Simulation summary

B2Te5 [I4/m]
functional: HSE06
computed E_g (direct): 1.607 eV

AuSbTe2 [R3m]
functional: MACE-MPA-0 (machine-learned potential)
lowest optical phonon frequency at Γ (imaginary shown as negative): 43.61 cm^-1

SiGe [C2/m], (100) face, 12.8 Å film, hydrogen-capped
functional: PET-OMat-S (machine-learned potential)
surface energy referenced to the bulk and molecular H2: 0.143 J/m²

CdZn2Te3 [P3m1], In_Zn defect (site 1 of 2), 1 in 8
functional: PBE
substitutional energy: 0.92 eV

MgCdPI [P3m1], S_P defect, under -1% of biaxial strain in the (0001) plane (on the ordered crystal's own axes), 1 in 9
functional: r2SCAN
remark: doubtful
substitutional energy: -0.34 eV

Sc3InGa2Al2O12 [R3]
functional: PBE
ΔE_f: -2.68 eV atom⁻¹

In2AlSb3 [I-4m2], (100) face, 9.1 Å film
functional: PBEsol
electron affinity χ: 3.96 eV

Ge [P6_3/mmc], (0001) face, 5.0 Å film
functional: r²SCAN+SOC
remark: doubtful: it includes the strain energy of another functional's geometry
surface energy σ: 0.17 J/m²
lab value: Ge (Fd-3m): surface energy = 1.06 J/m² ({111} implied)

GaAl3O6 [R3], neutral Al vacancy (site 2 of 3), 40-atom cell
functional: PBEsol
largest on-site spin moment: 0.341 Bohr magnetons

Ga2Al3Sb5 [Cm], (11-20) face, 4.3 Å film
functional: r2SCAN
valence band maximum below the vacuum level: 5.23 eV

Zr2SiGe [P2_1/m], (010) face, 7.7 Å film
functional: PBE
work function φ: 3.53 eV

Mg2Cd2Se3S [Cm]
functional: PET-OMAD-S (machine-learned potential)
average volume per atom: 26.2 Å3/atom

TiMoN2 [P3m1], O_N defect (site 2 of 4), 6.25% O
functional: PBE
remark: doubtful: the average over energy may be far from the value at the Fermi level itself, and can even change the other way
mean density of states in a window of roughly ±0.4 eV centred on E_F: 0.504 states/eV per atom

MgS, thin (001)-oriented layer, about 10 Å thick, with Zn for the outermost Mg
functional: PBE
avg. NN distance r_NN: 2.488 Å
z_max − z_min of the atomic positions: 7.947 Å
substituent–host NN distance in the slab: 2.428 Å

ZnSe [P4/nmm], sheet, 1 layer
functional: PBE+D3
electron affinity χ: 3.49 eV
lab value: ZnSe (F-43m): electron affinity = 4.06 eV

YCu [Pm-3m], (110) surface, 14.5 Å film
functional: r2SCAN
mean density of states in a window of roughly ±0.2 eV centred on E_F: 0.731 states/eV per atom

CsNiCl3 [P6_3/mmc]
functional: MACE-MPA-0 (machine-learned potential)
ΔE_f: -1.31 eV atom⁻¹

BeCdSeS [Pmm2], neutral F_i defect, 32-atom cell
functional: PBE
computed widest gap in the density of states around E_F: 1.750 eV
computed highest occupied to lowest unoccupied eigenvalue gap: 0.000 eV

SnCuO2 [P4mm], sheet, 2 layers
functional: PBE+D3(BJ)
remark: doubtful: the k-mesh, or the interpolation on it, may be too coarse
work function φ: 5.12 eV

scheelite HfGeO4, Bi_Ge defect, 1 in 4
functional: r²SCAN+rVV10
net spin magnetic moment per cell: 1 Bohr magnetons
largest on-site spin moment: 0.163 Bohr magnetons

Ga3Al3As3Bi2Sb [Cm], (010) face, 6.4 Å film
functional: LAK
electron affinity χ: 4.48 eV

Zn4TeSe3 [P-43m], neutral V_Zn defect, 32-atom cell
functional: PBE+D4
remark: doubtful: the moment doesn't fit the electron count, so bands are partly filled on this k-mesh
net spin magnetic moment per cell: 0.884 Bohr magnetons
largest on-site spin moment: 0.329 Bohr magnetons

ScAl2N3 [Cmc2_1]
functional: PET-OMAD-S (machine-learned potential)
average volume per atom: 11.5 Å3/atom

In5GaN6 [P3m1], neutral V_In defect (site 2 of 5), 36-atom cell
functional: revPBE+D3(BJ)
net spin magnetic moment per cell: 3.005 Bohr magnetons
largest on-site spin moment: 0.510 Bohr magnetons